{"compound": "LaScAl4", "space_group": "F-43m", "system": "(1+1) SL", "method": "GGA-PBEsol", "formation enthalpy [eV per atom]": -0.44}
{"compound": "ZrNb2Mn", "space_group": "P4/mmm", "method": "GGA-PBEsol", "N(E) within ~0.4 eV of EF [states/eV per atom]": 0.939}
{"compound": "TaCuNiPd", "space_group": "P21/m", "system": "1 + 1 superlattice", "method": "PET-OMat-S (machine-learned potential)", "atomic volume [A^3/atom]": 13.8}
{"compound": "Ta2S", "space_group": "P4/nmm", "method": "r²SCAN+D3(BJ)", "computed energy gap [eV]": 0.00}